Calculated properties

When an unsupported (111) nanosheet comprising 6 cationic layers of m-HfO₂ (P21/c) (bare, doped with 2 N for O and 1 O vacancy per 49 Å² cell, dopants in the outermost cation layer) is calculated with r2SCAN+rVV10 (remark: not checked against measurements), the ΔE_sol (reactant NH₃, product H₂O) is 2.762 eV per N and the change in vacuum-level offset upon doping (face nearer the dopants minus far face) is -0.72 eV. When a freestanding corundum-type Al₂O₃ (α phase, R3̄c) nanosheet with (0001) faces and a thickness of 7 cation layers (indexed on a 4.8 × 4.8 × 13.0 Å cell, 2×2 cell, bare, doped with 2 N for O and 1 O vacancy per 78 Å² cell, dopants in the middle layers) is calculated with r2SCAN on r2SCAN+rVV10 geometries (remark: not checked against measurements), the ΔE_sol (reactant NH₃, product H₂O) is 4.774 eV per N and the absolute difference in vacuum-level step between the doped and undoped films is 0.01 eV. When a free-standing (110) film of 6 cation layers cut from rutile (P42/mnm) GeO2 (2×1 cell, bare, doped with 2 N for O and 1 O vacancy per 36 Å² cell, dopants in the outermost cation layer) is calculated with r2SCAN+rVV10 (remark: not checked against measurements), the ΔE_sol (reactant NH₃, product H₂O) is 1.685 eV per N and the change in vacuum-level offset upon doping (face nearer the dopants minus far face) is -0.32 eV. We ran PBEsol on r2SCAN+rVV10 geometries on an unsupported (001) nanosheet comprising 6 cationic layers of m-ZrO₂ (P21/c) (2×1 cell, bare, doped with 1 N for O and 1 F for O per 54 Å² cell, dopants in the outermost cation layer) (remark: not checked against measurements) and found that its N incorporation energy from HF and NH₃ with H₂O formed is 0.905 eV per N and its change in vacuum-level offset upon doping (face nearer the dopants minus far face) is -0.26 eV.